transition state 2 in the aqueous-phase scission of the Sn-O bond of SnF₃-OSn(OH)₃, a cluster model of SnO₂, by intact-O-O H₂O₂, 3 further explicit waters, etchant at 1 mol/L, a path on which the metal first binds the new group; at this point: 2 H transfers
functional: ωB97M-V/SMD//B3LYP-D4
Sn-O Wiberg bond order (bond to the leaving group): 0.59
intrinsic atomic orbital charge on the central Sn: 2.06 e
intrinsic atomic orbital charge on the leaving O: -1.01 e